Calculations on BaAuO$_{2}$ (barium gold oxide) in C2/m with hybrid DFT (HSE06) yield a calculated direct gap E$_{g}$^dir of 2.98 eV. With DFT (r2SCAN), we obtain for the (10-1) surface of LaMg3Ir in P21/m a workfunction of 3.12 eV. Calculations on Cd2AsI in Pna21 with hybrid DFT (HSE06) yield a calculated band gap of 1.52 eV. Calculations on Co$_{7}$Pd$_{6}$ intermetallic in R$\bar{3}$m with DFT (r2SCAN) yield an elastic shear modulus of 68 GPa and an elastic modulus of 184 GPa.